Calculated properties

| Formula | Method | Remark | Migration energy of the Sb–vacancy pair on Cu sites along [001] [eV] | Migration energy of the Sb interstitial or interstitialcy along [001] [eV] | Migration energy of the Sb interstitial or interstitialcy along [1-30] [eV] |
|---|---|---|---|---|---|
| antimony grain-boundary diffusion along the CSL Σ5 (310)[001] symmetric tilt boundary in face-centred cubic copper | DFT-PBEsol | the same calculation in r2SCAN missed its lab check | 1.26 | 1.13 | 1.22 |